Crystal	Symmetry	Functional	Remark	Energy of mixing from RbSnInCl6 and RbSnInBr6 in the P312 structure [meV/atom]
monoclinic Br4Cl2InRbSn	C2, #5	HISS	doubtful: the cell and its end members may not have kept one structure	0.540
RbSnInBr5Cl	P1	PBEsol	doubtful: the cell and its end members may not have kept one structure	-0.316